Computed values

According to rev-vdW-DF2//r²SCAN+rVV10, the reaction Al(CF3COO)2* + F* + CF3COOH(g) → Al(CF3COO)3* + HF(g) at a top Al atom (originally bonded to 3 O and 3 F) on fluorinated alpha-Al₂O₃(0001), 15.3 F/nm² (1.37 nm² cell) (remark: not checked against measurements; a state may be metastable) has an energy change on ligand uptake of -0.45 eV.
At the CCSD(T)//ωB97X-D3(BJ) level, the gas-phase dissociative electron attachment e⁻ + SnEt2Cl → SnEtCl + C2H5⁻ (remark: not checked against measurements) shows a thermochemical threshold at 0 K of 1.48 eV.
At the HSE06 level, an interstitial Pd atom in α-Ga₂O₃ (R3̄c, No. 167) (with the pure elements as reservoirs) (remark: a lower state may be missing; a hybrid suits this metal reservoir poorly; not checked against measurements) shows a formation energy for E_F in the middle of the band gap of 4.27 eV, an equilibrium charge state for a mid-gap Fermi level of 2 e, a formation energy E_f of the defect with charge +3 for a Fermi level at the top of the valence band of -2.33 eV, a formation energy E_f of the defect with charge +2 for a Fermi level at the top of the valence band of -0.37 eV, a formation energy E_f of the defect with charge +1 for a Fermi level at the top of the valence band of 2.93 eV and a formation energy E_f of the defect with charge 0 for a Fermi level at the top of the valence band of 6.60 eV.
At the DD-RSH-CAM level, S-site I in stibnite S₃Sb₂ (Pnma, No. 62) (on the 4c site with 3 Sb neighbours at a mean 2.63 Å) shows a nearest-neighbour I–Sb distance, charge state +1 of 3.03 Å, a magnitude of the I displacement from its lattice site for defect charge +1 of 0.37 Å, a nearest-neighbour I–Sb distance, charge state -1 of 3.08 Å and a magnitude of the I displacement from its lattice site for defect charge -1 of 0.36 Å.
At the PBEsol level, Si-site B at the coincidence heterointerface of NiSi₂(111) (Si termination) with TaN(0001) (WC prototype, Ta termination) (one solute atom per 0.88 nm², matched at 7:12 surface cells, rotated by 10.9°, TaN strained by -1% and -1%) (remark: the same calculation in r2SCAN missed its lab check; an idealized interface, with no sites tried inside the TaN; the conductor would break within itself first) shows a ΔW_sep per solute atom (Rice-Wang), solute on the NiSi₂ fracture surface, negative for embrittlement of 0.73 eV.
According to harmonic transition-state theory on rev-vdW-DF2, the loss of one O atom from adsorbed CH₂CH(CH₂)O to the Rh(100) surface, leaving CH₂CHCH₂* and O* (remark: this method missed its lab check on barriers) has a log10 of the forward rate coefficient in s⁻¹ at 200 °C of 7.4, a log10 of the forward rate coefficient in s⁻¹ at 300 °C of 8.5, a log10 of the forward rate coefficient in s⁻¹ at 400 °C of 9.3 and a common logarithm of the rate constant of the back reaction in s⁻¹ per site, at 300 °C and unit coverages of 0.9.
According to harmonic transition-state theory on optB88-vdW//rev-vdW-DF2, the surface reaction Al(N(CH₃)₂)3* -> Al(N(CH₃)₂)2* + N(CH₃)₂* on NiAl(110) terminated by both Al and Ni, precovered with 6.1 Cl per nm² (1.64 nm² cell) (remark: the same calculation in rev-vdW-DF2 missed its lab check on clean surfaces' barriers; the layer rearranges into a higher form than its reference, and a lower one may exist; the search may have missed a lower arrangement of the layer; may be too fast, as any rise to the separated fragments isn't counted) has a log10 of the forward rate coefficient in s⁻¹ at 200 °C of 5.2, a log10 of the forward rate coefficient in s⁻¹ at 300 °C of 6.8, a log10 of the forward rate coefficient in s⁻¹ at 400 °C of 7.9 and a log10 γ (reaction probability per gas-phase collision with the surface, no blocking by the layer, 300 °C) of 0.0.
At the r²SCAN+rVV10//rev-vdW-DF2 level, RuF₅ on Al-terminated RuAl(100) with 5.6 preadsorbed CH₃ per nm² (1.07 nm² cell) (remark: the same calculation in rev-vdW-DF2 missed its lab check on clean surfaces; the layer rearranges into a higher form than its reference, and a lower one may exist; it may split as it lands) shows an adsorption energy relative to that on the clean surface (positive = destabilized) of 1.47 eV.
At the r²SCAN + one-dimensional multiphonon theory with HSE06 coupling level, Sn-site Os in rutile O₂Sn (P4₂/mnm, No. 136) (net spin 3 μB at charge +1 and 2 μB at charge 0) (remark: other routes probably dominate; such values missed their lab check badly, and real capture can be far faster) shows a direct multiphonon hole capture cross-section at 300 K, charge state 0 of 4.9e-20 cm².
According to ωB97X-D3(BJ), the protolysis reaction NbCl₅(g) + CH₃C(O)OH(g) → Nb(CH₃C(O)O)Cl₄(g) + HCl(g) has a Nb-O bond length in the first product (bond formed by the reaction) of 2.14 Å, a first-product Mayer bond order for the newly created Nb–O bond of 1.19, a first product's Hirshfeld charge on niobium of 0.78 e, a r_H–Cl (new bond in product 2) of 1.28 Å and a Mayer bond order of the new H-Cl bond in the second product of 0.99.
At the LDA on r²SCAN+rVV10 geometries level, a freestanding Hf₀.₅Zr₀.₅O₂ membrane with (1̄11) faces and 6 cation layers, derived from the monoclinic P21/c polymorph (Hf and Zr in alternate planes, bare, doped with 2 Sm for Hf and 1 O vacancy per 44 Å² cell, dopants in the outermost cation layer) (remark: not checked against measurements) shows a Sm solution energy with bixbyite Sm₂O₃ as source and monoclinic HfO₂ as sink of -0.541 eV per Sm and a change in the vacuum level difference across the slab relative to the undoped slab (surface closer to the dopants minus surface farther away) of -1.21 eV.
At the DD-PBE0 on HSE06 geometries level, the Ga-F pair (Ga_Si–Fᵢ) in 4H-CSi (4H polytype, charge -1, spin 1/2, on the hexagonal site of Si, about C1 symmetry, nucleus: Si with 4 C at 1.83 to 1.89 Å, 1.83 Å from the atom with the most spin, mean of 2 alike) (remark: this charge is never the stable one; the isotropic part lacks core polarization) shows a ²⁹Si a_iso of 26.6 MHz and an anisotropic ²⁹Si hyperfine constant b (A∥ = a + 2b) of -0.95 MHz.